Calculated properties

## aqueous cleavage of the Zn-O bond of Zn(OH)(H2O)2-OZn(OH)(H2O)2 (a cluster model of an oxide of In, Ga, Zn or Sn, such as IGZO or ITO) by HF2⁻ with NH4⁺, 1 M pre-complexed etchant, +3 explicit H2O, new metal-ligand bond forms first
ωB97M-V/SMD//B3LYP-D4 results
remark: this method missed its lab check; includes the metal's uptake of water; the metal may hold too few waters; forms with a further bridge, which can be much lower, were left out
Gibbs energy of the reactant complex relative to the separated reactants (25 °C): -36.1 kJ/mol
Gibbs energy of the first transition state relative to the separated reactants (Zn-F forms, 25 °C): -21.9 kJ/mol
Gibbs energy of the second transition state relative to the separated reactants (Zn-O breaks, 25 °C): -11.2 kJ/mol
Gibbs energy of the product complex relative to the separated reactants (25 °C): -36.2 kJ/mol

## Ge–Ge bond oxidation in GeH(GeH$_{3}$)(OH)-GeH$_{3}$ (a germanium cluster model) by H$_{2}$SO$_{5}$ in aqueous solution, stepwise oxidation by 1 molar preassociated etchant with 3 added explicit waters
ωB97M-V/C-PCM//B3LYP-D4 results
remark: this method missed its lab check
Gibbs energy of the reactant complex relative to the separated reactants (25 °C): 4.4 kJ/mol
Gibbs energy of the first intermediate relative to the separated reactants (adduct, 25 °C): 21.4 kJ/mol
Gibbs energy of the second intermediate relative to the separated reactants (adduct, 25 °C): 28.6 kJ/mol
Gibbs energy of the product complex relative to the separated reactants (25 °C): -376.2 kJ/mol

## the aqueous cleavage of the Si-O bond of Si(OH)3-OH by H3PO4, 2 further explicit waters, etchant at 1 mol/L, associative path
r²SCAN-D4/SMD//B3LYP-D4 results
remark: this method missed its lab check
Gibbs energy of the reactant complex relative to the separated reactants (25 °C): 7.1 kJ/mol
Gibbs energy of the first transition state relative to the separated reactants (Si-O forms, 25 °C): 40.0 kJ/mol
Gibbs energy of the first intermediate relative to the separated reactants (adduct, 25 °C): 35.7 kJ/mol
Gibbs energy of the second transition state relative to the separated reactants (H transfer, 25 °C): 44.7 kJ/mol
Gibbs energy of the second intermediate relative to the separated reactants (adduct, 25 °C): 39.0 kJ/mol
Gibbs energy of the third transition state relative to the separated reactants (Si-O breaks, 25 °C): 40.9 kJ/mol

## oxidative attack of H$_{2}$SO$_{5}$ on the Si–Si bond of Si(SiH$_{3}$)$_{2}$F–SiH$_{3}$ (a cluster representing silicon) in water, stepwise oxidation by 1 molar preassociated etchant with 3 added explicit waters
LC-ωPBE-D3(BJ)/SMD//B3LYP-D4 results
remark: this method missed its lab check
Gibbs energy of the reactant complex relative to the separated reactants (25 °C): 20.9 kJ/mol
Gibbs energy of the intermediate relative to the separated reactants (adduct, 25 °C): 87.1 kJ/mol
Gibbs energy of the second transition state relative to the separated reactants (Si-O forms, Si-Si breaks, O-O breaks and H transfer, 25 °C): 117.8 kJ/mol
Gibbs energy of the product complex relative to the separated reactants (25 °C): -496.5 kJ/mol

## Si-Ge bond oxidation in an aqueous medium with H$_{2}$O$_{2}$ as the oxidizing agent (SiGe represented by a SiH$_{2}$(GeH$_{3}$)-GeH$_{3}$ cluster), one-step oxidation at an etchant concentration of 1 mol/L, without further explicit waters
ωB97M-V/C-PCM//B3LYP-D4 results
remark: this method missed its lab check
Gibbs energy of the reactant complex relative to the separated reactants (25 °C): 34.4 kJ/mol
Gibbs energy of the transition state relative to the separated reactants (Si-O forms, Ge-O forms, Si-Ge breaks and O-O breaks, 25 °C): 173.5 kJ/mol
Gibbs energy of the product complex relative to the separated reactants (25 °C): -402.2 kJ/mol

## aqueous cleavage of the Si-Si bond of Si(OH)$_{2}$-Si on an edge of a ten-atom silicon cage capped with H, as on a (100) face (a cluster model of silicon), by water (helped by NH$_{3}$), 3 extra explicit H2O, [etchant] = 1 M, associative pathway
PBE0-D3(BJ)/SMD//B3LYP-D4 results
remark: this method missed its lab check
Gibbs energy of the reactant complex relative to the separated reactants (25 °C): -2.3 kJ/mol
Gibbs energy of the first transition state relative to the separated reactants (Si-O forms and H transfer, 25 °C): 42.6 kJ/mol
Gibbs energy of the first intermediate relative to the separated reactants (adduct, 25 °C): 33.2 kJ/mol
Gibbs energy of the second transition state relative to the separated reactants (Si-Si breaks, 25 °C): 35.5 kJ/mol
Gibbs energy of the second intermediate relative to the separated reactants (with the bond broken and a new group on the center, 25 °C): 5.7 kJ/mol
Gibbs energy of the third transition state relative to the separated reactants (H transfer, 25 °C): 15.1 kJ/mol

## aqueous oxidation of the Ge-Ge bond of GeH-Ge at a corner of a ten-atom cage cut from germanium and capped with H, as on a (111) face (a cluster model of germanium) by H2O2, 3 additional explicit water molecules, 1 M etchant, single-step oxidation
ωB97M-V/C-PCM//B3LYP-D4 results
remark: this method missed its lab check
Gibbs energy of the reactant complex relative to the separated reactants (25 °C): 46.7 kJ/mol
Gibbs energy of the product complex relative to the separated reactants (25 °C): -290.9 kJ/mol

## reaction in which HF cleaves the Hf–N bond of HfF$_{3}$-NH$_{2}$, a model fragment of an oxidised hafnium nitride surface, in an aqueous medium, 3 additional explicit H₂O, etchant at 1 mol L⁻¹, path starting with binding of the new group at the metal center
PBE0-D3(BJ)/SMD//B3LYP-D4 results
remark: this method missed its lab check; includes the metal's uptake of water; the metal may hold too few waters
Gibbs energy of the reactant complex relative to the separated reactants (25 °C): -146.1 kJ/mol
Gibbs energy of the first transition state relative to the separated reactants (Hf-F forms and H transfer, 25 °C): -93.5 kJ/mol
Gibbs energy of the intermediate relative to the separated reactants (with the bond whole and a new group other than water on the metal, 25 °C): -179.0 kJ/mol
Gibbs energy of the second transition state relative to the separated reactants (Hf-N breaks, 25 °C): -127.5 kJ/mol
Gibbs energy of the product complex relative to the separated reactants (25 °C): -186.2 kJ/mol

## the aqueous cleavage of the Mo-O bond of MoO2(OH)-OMoO2OH (a cluster model of MoO3) by HF2⁻, 2 further explicit waters, etchant at 1 mol/L, a path on which the metal first binds the new group
LC-ωPBE-D3(BJ)/SMD//B3LYP-D4 results
remark: this method missed its lab check; includes the metal's uptake of water; the metal may hold too few waters; forms with a further bridge, which can be much lower, were left out
Gibbs energy of the reactant complex relative to the separated reactants (25 °C): -13.6 kJ/mol
Gibbs energy of the first transition state relative to the separated reactants (Mo-F forms, 25 °C): -5.2 kJ/mol
Gibbs energy of the first intermediate relative to the separated reactants (with the bond whole and a new group other than water on the metal, 25 °C): -32.3 kJ/mol
Gibbs energy of the second transition state relative to the separated reactants (Mo-F forms and H transfer, 25 °C): -17.0 kJ/mol
Gibbs energy of the second intermediate relative to the separated reactants (with the bond whole and a new group other than water on the metal, 25 °C): -32.2 kJ/mol
Gibbs energy of the third transition state relative to the separated reactants (H transfer, 25 °C): -23.4 kJ/mol

## OH⁻-induced cleavage of the Si-C bond of SiF$_{3}$-CH$_{2}$NH$_{2}$ in water (cluster model of an as-deposited or plasma-treated low-k film), 3 extra explicit H2O, [etchant] = 1 M, associative pathway
LC-ωPBE-D3(BJ)/SMD//B3LYP-D4 results
remark: this method missed its lab check
Gibbs energy of the reactant complex relative to the separated reactants (25 °C): 33.5 kJ/mol
Gibbs energy of the first transition state relative to the separated reactants (Si-O forms and H transfer, 25 °C): 47.5 kJ/mol
Gibbs energy of the first intermediate relative to the separated reactants (adduct, 25 °C): -62.5 kJ/mol
Gibbs energy of the second transition state relative to the separated reactants (Si-O forms and H transfer, 25 °C): -17.8 kJ/mol
Gibbs energy of the second intermediate relative to the separated reactants (adduct, 25 °C): -53.3 kJ/mol
Gibbs energy of the third transition state relative to the separated reactants (Si-C breaks and H transfer, 25 °C): 55.5 kJ/mol

## rupture of the silicon–oxygen bond of the low-k organosilicate model compound Si(CH$_{3}$)(OH)$_{2}$-OSiH$_{3}$ by the OH⁻ anion in an aqueous medium, 6 extra explicit H2O, [etchant] = 1 M, associative pathway
ωB97M-V/C-PCM//B3LYP-D4 results
remark: this method missed its lab check
Gibbs energy of the reactant complex relative to the separated reactants (25 °C): -16.1 kJ/mol
Gibbs energy of the first transition state relative to the separated reactants (Si-O forms, 25 °C): 41.4 kJ/mol
Gibbs energy of the intermediate relative to the separated reactants (adduct, 25 °C): 23.2 kJ/mol
Gibbs energy of the second transition state relative to the separated reactants (Si-O breaks, 25 °C): 39.6 kJ/mol
Gibbs energy of the product complex relative to the separated reactants (25 °C): -16.6 kJ/mol

## Si-H bond of Si(SiH$_{3}$)(OH)$_{2}$-H, a model cluster for silicon, oxidized by aqueous H$_{2}$O$_{2}$ in the presence of NH$_{3}$, stepwise oxidation by 1 molar preassociated etchant with 3 added explicit waters
DLPNO-CCSD(T)/CBS//B3LYP-D4 plus ωB97M-V/SMD solvation results
remark: this method missed its lab check
Gibbs energy of the reactant complex relative to the separated reactants (25 °C): 29.4 kJ/mol
Gibbs energy of the first transition state relative to the separated reactants (Si-O forms, 25 °C): 59.0 kJ/mol
Gibbs energy of the intermediate relative to the separated reactants (adduct, 25 °C): 32.0 kJ/mol
Gibbs energy of the second transition state relative to the separated reactants (H-O forms, Si-H breaks, O-O breaks and H transfer, 25 °C): 65.9 kJ/mol
Gibbs energy of the product complex relative to the separated reactants (25 °C): -436.3 kJ/mol

## aqueous reaction in which HF breaks the Ge-Ge bond of the Ge model cluster GeH$_{2}$(GeH$_{3}$)-GeH$_{3}$, no further explicit waters, etchant at 1 mol/L, direct path with no adduct
LC-ωPBE-D3(BJ)/SMD//B3LYP-D4 results
remark: this method missed its lab check
Gibbs energy of the reactant complex relative to the separated reactants (25 °C): 22.4 kJ/mol
Gibbs energy of the transition state relative to the separated reactants (Ge-F forms, Ge-Ge breaks and H transfer, 25 °C): 195.8 kJ/mol
Gibbs energy of the product complex relative to the separated reactants (25 °C): 3.2 kJ/mol

## Ge–Si bond cleavage in Ge(OH)F$_{2}$-SiH$_{3}$ (a cluster model of SiGe) by OH⁻ in aqueous solution, 3 extra explicit H2O, [etchant] = 1 M, associative pathway
ωB97M-V/SMD//B3LYP-D4 results
remark: this method missed its lab check
Gibbs energy of the reactant complex relative to the separated reactants (25 °C): -8.4 kJ/mol
Gibbs energy of the first transition state relative to the separated reactants (Ge-O forms and H transfer, 25 °C): 11.8 kJ/mol
Gibbs energy of the intermediate relative to the separated reactants (adduct, 25 °C): -55.2 kJ/mol
Gibbs energy of the second transition state relative to the separated reactants (Ge-Si breaks and H transfer, 25 °C): 96.2 kJ/mol
Gibbs energy of the product complex relative to the separated reactants (25 °C): -87.0 kJ/mol

## aqueous cleavage of the Si-N bond of Si(OPO(OH)2)(OH)2-NHSiH3 (a cluster model of nitride in phosphoric acid) by two HF, 3 more waters included explicitly, 1 mol dm⁻³ etchant with its components already associated, proceeds associatively
ωB97M-V/SMD//B3LYP-D4 results
remark: this method missed its lab check
Gibbs energy of the reactant complex relative to the separated reactants (25 °C): -5.1 kJ/mol
Gibbs energy of the first transition state relative to the separated reactants (Si-F forms, 25 °C): 24.2 kJ/mol
Gibbs energy of the first intermediate relative to the separated reactants (adduct, 25 °C): -3.5 kJ/mol
Gibbs energy of the second transition state relative to the separated reactants (H transfer, 25 °C): 2.0 kJ/mol
Gibbs energy of the second intermediate relative to the separated reactants (adduct, 25 °C): -44.6 kJ/mol
Gibbs energy of the third transition state relative to the separated reactants (Si-N breaks, 25 °C): -25.4 kJ/mol

## the aqueous cleavage of the Si-O bond of Si(OH)3-OAl(OH)2(H2O) (a cluster model of a silicate of Al) by acid hydrolysis with H3O⁺, 3 further explicit waters, etchant at 1 mol/L, associative path
PBE0-D3(BJ)/SMD//B3LYP-D4 results
remark: this method missed its lab check; includes the metal's uptake of water; the metal may hold too few waters; forms with a further bridge, which can be much lower, were left out
Gibbs energy of the reactant complex relative to the separated reactants (25 °C): -18.3 kJ/mol
Gibbs energy of the first intermediate relative to the separated reactants (adduct, 25 °C): 40.0 kJ/mol
Gibbs energy of the second transition state relative to the separated reactants (H transfer, 25 °C): 52.3 kJ/mol
Gibbs energy of the second intermediate relative to the separated reactants (adduct, 25 °C): 28.6 kJ/mol
Gibbs energy of the third transition state relative to the separated reactants (Si-O breaks, 25 °C): 49.8 kJ/mol